| Crystal | System | Method | Remark | Result |
|---|---|---|---|---|
| amorphous oxide of In and Ga in the atomic ratio 1:5 | O atom (bonded to 3 Ga; 3.03 Å from the defect) at an O vacancy holding one H (charge +1; as H on metal; the missing O was bonded to 1 In and 2 Ga; nearest metals Ga at 1.9 Å, Ga at 2.1 Å, In at 2.2 Å, Ga at 3.6 Å and Ga at 3.6 Å) | r2SCAN meta-GGA | not checked against measurements; a learned potential made the glass; without the cell's charged background, about 0.2 eV higher per unit of positive charge; with the core hole its sign may differ | initial-state ΔBE(O 1s) vs. the O mean in the defect-free film -0.33 eV; O 1s binding energy shift without final-state effects, relative to the same atom in the absence of the defect 0.02 eV |
| a 4-atom Zn cluster on hydroxylated α-Al2O3(0001), with 15.3 bridging OH per nm² | lowest form found, unreacted with the surface | DFT (PBEsol) | the same calculation in r2SCAN+rVV10 missed its lab check | binding energy per atom relative to isolated adatoms (positive = bound) 0.39 eV; ΔE for detaching one adatom to infinite separation on the surface 0.96 eV; E/atom above the bulk metal 1.05 eV; average binding energy per atom of the supported cluster, free-atom reference (positive = bound) 0.53 eV; fragmentation energy into adsorbed clusters of 2 and 2 atoms 1.39 eV |
| sinoite (Si$_2$N$_2$O) | defect pair of P substituting for Si and interstitial H (P$_{\mathrm{Si}}$–H$_{\mathrm{i}}$), in its lowest form at each charge | HSE06 hybrid DFT | not checked against measurements | defect relaxation volume for q = 0 -2.4 Å3; slope of the defect formation energy versus biaxial strain in the (001) plane (tensile positive) for charge state 0 16 meV/%; strain derivative of the defect formation energy under uniaxial tension along [100], charge state 0 -30 meV/% |
| Ni(iPr-dad)2 adsorbed on Al/Ni-terminated NiAl(110) precovered with 7.3 CH3 per nm² | 1.64 nm² cell, iPr-dad: 1,4-diisopropyl-1,4-diazabutadiene | rev-vdW-DF2 | - | net atoms-in-molecules (AIM) charge of the adsorbate 0.06 e; ΔΦ$_{ads}$ -0.47 eV; highest unscaled harmonic adsorbate frequency ω$_{max}$ 3096 cm^-1 |
| amorphous oxide of Ga and Zn in the atomic ratio 5:1 | O atom (bonded to 2 Ga and 1 Zn; 3.56 Å from the defect) at an O vacancy (charge 0; the missing O was bonded to 3 Ga; nearest metals Ga at 1.6 Å, Ga at 1.7 Å, Ga at 2.1 Å, Zn at 2.8 Å and Ga at 3.0 Å) | HSE06 on r²SCAN geometries | such values missed their lab check; a learned potential made the glass | C_Q(¹⁷O) 5.95 MHz |
| single Na adatom supported on a MoSe$_2$ monolayer sheet | - | transition-state theory on r²SCAN+rVV10 | this method missed its lab check on barriers; may depend on the cell and k-mesh; only a scale, as the barrier is under 3 kT | hopping rate per path in the easiest direction at 250 °C 2.4e+11 s⁻¹; hopping rate per path in the easiest direction at 400 °C 4e+11 s⁻¹ |
| gaseous AlMe2(nPr) | name: dimethyl(propyl)aluminium | G0W0@ωB97X-D3(BJ)//ωB97X-D3(BJ) | not checked against measurements | ionisation energy of occupied level 2, counted from the highest, degenerate levels grouped 10.1 eV; ionisation energy of occupied level 3, counted from the highest, degenerate levels grouped 12.0 eV; ionisation energy of occupied level 4, counted from the highest, degenerate levels grouped 12.0 eV; ionisation energy of occupied level 5, counted from the highest, degenerate levels grouped 12.6 eV; ionisation energy of occupied level 6, counted from the highest, degenerate levels grouped 13.1 eV; ionisation energy of occupied level 7, counted from the highest, degenerate levels grouped 13.6 eV |
| GaAs | defect pair of an As vacancy defect and interstitial H (v$_{\mathrm{As}}$–H$_{\mathrm{i}}$), charge +2, C3v symmetry | PBEsol at r²SCAN's lattice | - | H–Ga bond length at the defect (64-site supercell, single k-point) 1.621 Å |
| N on O's site near the interface of amorphous HfO2 on amorphous InGa3Zn2O8 | 1.1 Å into the amorphous HfO2 from interface 1, at a site bonded to 3 Hf | HSE06 hybrid DFT | one site in one model; a metastable level; includes a wider rearrangement of the stack; not converged with the cell's size; this method missed its lab check; includes rebonding | ΔQ between the relaxed geometries of charge states +3 and +2 25.8 amu^½ Å |
| surface reaction MoO(acac)(ads) → Mo(acac)(ads) + O(ads) on Mo(321) | acac: acetylacetonate | harmonic transition-state theory on rev-vdW-DF2 | this method missed its lab check on barriers | log10 of the forward rate coefficient in s⁻¹ at 200 °C 3.5; log10 of the forward rate coefficient in s⁻¹ at 300 °C 5.1; log10 of the forward rate coefficient in s⁻¹ at 400 °C 6.3; log10 of the backward rate constant in site⁻¹ s⁻¹ at 300 °C and unit coverages 8.3 |
| reaction Al(CH3CH(CH2)CH3)2(iPr-amd)* → Al(CH3CH(CH2)CH3)(iPr-amd)* + CH3CH(CH2)CH3* on Al/Cu-terminated θ-CuAl2(101) | iPr-amd: N,N'-diisopropylacetamidinate | harmonic transition-state theory on RPBE//rev-vdW-DF2 | the reactant is unbound in this method, so this means little | log10 of the forward rate coefficient in s⁻¹ at 200 °C 7.3; log10 of the forward rate coefficient in s⁻¹ at 300 °C 8.2; log10 of the forward rate coefficient in s⁻¹ at 400 °C 8.8 |
| heavily lithium-doped ZnSe (F-43m, 1.4×10²¹ dopant atoms/cm³ on 6.25% of the zinc sites) | periodic array of neutral dopants, at the undoped r2SCAN lattice, no spin-orbit coupling | TASK on r²SCAN geometries | not checked against measurements | energy shift of the top of the valence band on doping, with the cores of the host atoms lined up 0.077 eV; valence-band-edge spectral weight after doping 98 %; Li contribution to the valence band maximum 0.5 %; conduction-band shift ΔE$_c$ relative to the undoped crystal, aligned at the host cores 0.227 eV; spectral weight retained by the conduction band edge 95 %; fraction of the conduction band edge state on lithium 0.4 % |
| Zn2SnO4 (P4122) with Ti on 12.5% of the Sn sites (1.5×10²¹ cm⁻³) | periodic array of neutral dopants, at the undoped r2SCAN lattice, no spin-orbit coupling | r2SCAN meta-GGA | not checked against measurements | energy shift of the top of the valence band on doping, with the cores of the host atoms lined up -0.004 eV; valence-band-edge spectral weight after doping 98 %; Ti contribution to the valence band maximum 0.2 %; conduction-band shift ΔE$_c$ relative to the undoped crystal, aligned at the host cores 0.165 eV; spectral weight retained by the conduction band edge 95 %; fraction of the conduction band edge state on titanium 0.7 % |
| reconstructed amorphous SiO$_2$ with free OH, plus 5.5 HF per nm² | recoil ejection of OSiF2(OH) from the surface, kick along the outward normal to the group OSiF2(OH) as a whole, which has 1 O-Si bond to the surface and whose O lies 2.54 Å below the highest atom, 1.45 nm² cell at 0 K, one trajectory after a recoil of 14.4 eV | r²SCAN molecular dynamics | a learned potential made the glass | potential energy gain after 10.3 fs 1.75 eV; potential energy gain after 20.8 fs 3.59 eV; potential energy gain after 34.3 fs 6.12 eV; potential energy gain after 49.3 fs 8.58 eV; potential energy gain after 71.8 fs 10.11 eV; potential energy gain after 101.8 fs 9.39 eV |
| interstitial H in amorphous In-W-Zn oxide (In:W:Zn = 3:1:2) | 155-atom sample no. 1 | HSE06 hybrid DFT | a learned potential made the glass; not checked against measurements; the RPA puts such levels lower in energy | conduction band minimum minus the (+1/-1) transition level from the lowest formation energy over sites in each charge state (only the hydride included for -1) -0.34 eV; energy of the conduction band minimum relative to the (+1/-1) transition level, between each charge state's most favourable site -0.03 eV |
| antiparallel bilayer of CdI2-type ZnCl2 on GaS midway between AbbA BaC and AbbA CbA stacking | sites lettered from the bottom, anions in capitals, strained to a common lattice | DFT-LDA | not checked against measurements | energy with respect to the AbbA BaC stacking configuration 10.82 meV per unit cell; distance from the top atomic plane of the lower layer to the bottom atomic plane of the upper layer 3.136 Å; electrostatic potential step Δφ across the slab (vacuum above minus below) 85.1 mV |